Simulation summary

| formula | space group | method | remark | enthalpy of formation [eV/atom] |
|---|---|---|---|---|
| Ir3Ru | P-6m2 | HSE06 | doubtful: it includes the strain energy of another functional's geometry | 0.05 |
| BrIO2Sc2 | C2/m | MACE-MPA-0+D3(BJ) (machine-learned potential) | - | -2.93 |
| Ga3LaPt | I4mm | HSE06 | - | -0.96 |
| W2MoS3Se3 | Cm | rVV10 | - | -0.71 |
| LuNi4Sn | F-43m | rMS-RPBEl | - | -0.41 |
| AlPtRhTi | I-4m2 | PET-OMat-S (machine-learned potential) | - | -0.99 |
| As2Ge2TiZr | P4mm | OFR2 | - | -0.69 |
| Al2RhTi | P4mm | r²SCAN | - | -0.64 |
| BIn2PSb2 | I-4m2 | PET-OMAD-S (machine-learned potential) | - | 0.18 |
| CuGaHg2S2Te2 | C2 | r²SCAN | - | -0.34 |
| GaInTe3 | Cmc21 | LDA | - | -0.27 |
| As4Cu2Mg2Sr3 | P-3m1 | PET-OMat-S (machine-learned potential) | - | -0.86 |